Calculated properties

According to r2SCAN+D3(BJ)-ATM, a (0 1 0) slab of yttrium aluminum chloride Y4AlCl5 (C2/m) (5.6 Å thick) has a N(E) within ~0.2 eV of E_F of 0.729 states/eV per atom. At the DFT-PBEsol level, the La-Ni-Au compound LaNiAu2 (Cmcm) shows a N(E) within ~0.2 eV of E_F of 0.525 states/eV per atom, a G_VRH of 39.38 GPa, a Hill Young's modulus E_H of 106.4 GPa, a Poisson's ratio (Hill) of 0.351, a longitudinal wave speed c_L in a polycrystal of 3.649 km s⁻¹ and a transverse elastic wave velocity in the polycrystal of 1.749 km s⁻¹.